Formula; Case; Method; Remark; Result
AB-type thermal ALD of Mo on the Mo(110) surface (A = MoO2(acac)2, B = HCHO); doses: 10 Pa for 2 s then 100 Pa for 10 s, with 5 s purges, acac: acetylacetonate; a mean-field microkinetic model on rev-vdW-DF2 (worse than guessing on published processes); "this model missed its lab check; the model has no sink for the precursor's carbon, so any that stays limits growth; saturation is unsure, as dense layers rebuild the surface; no growth of Mo, with solid MoO2 favoured; that may be false, as this functional puts deposition too far uphill"; "net Mo growth per cycle (300 °C) 0.00 atoms/nm²; net Mo growth per cycle (400 °C) 0.00 atoms/nm²"
thermal ALD of MoSi2 on Si-terminated tetragonal MoSi2(112) from Mo(C6H6)2, then SiH2I2; doses: 10 Pa for 2 s then 100 Pa for 10 s, with 5 s purges; a mean-field microkinetic model on rev-vdW-DF2 (worse than guessing on published processes); "this model missed its lab check; the model has no sink for the precursor's carbon, so any that stays limits growth; some by-products' volatility is assumed; saturation is unsure, as dense layers rebuild the surface; no growth of MoSi2, with solid SiC favoured; that may be false, as this functional puts deposition too far uphill; the lack of growth may be false, as a ligand can't leave in the model"; "net Mo growth per cycle (100 °C) 0.00 atoms/nm²; net Si growth per cycle (100 °C) 0.00 atoms/nm²"
Mo3Si film grown by thermal ALD from sequential MoF5 and SiH2Cl2 exposures, in that order, on Si-terminated Mo3Si(110); doses: 10 Pa for 2 s then 100 Pa for 10 s, with 5 s purges; a mean-field microkinetic model on optB88-vdW//rev-vdW-DF2 (worse than guessing on published processes); "this model missed its lab check; growth from the precursor alone may be false; some by-products' volatility is assumed; saturation is unsure, as dense layers rebuild the surface; self-limited growth, off the film's composition; the amount may depend on the film's assumed reach; the outcome rests on a by-product's vapour pressure, which is very unsure"; "net Mo growth per cycle (200 °C) 15 atoms/nm²; net Si growth per cycle (200 °C) 30 atoms/nm²"